Formula & System & Functional & Remark & ¹⁷O C_Q [MHz] \\
\hline
low-density a-InGaZnO$_{4}$ model with ρ = 5.53 g·cm⁻³ & O atom (bonded to 2 In and 1 Ga; 2.98 Å from the defect) at an O vacancy (charge 0; the missing O was bonded to 2 In and 1 Ga; nearest metals In at 1.5 Å, In at 2.0 Å, Ga at 2.9 Å, Ga at 3.2 Å and In at 3.2 Å) & HSE06 on r2SCAN geometries & such values missed their lab check; a learned potential made the glass & 6.07 \\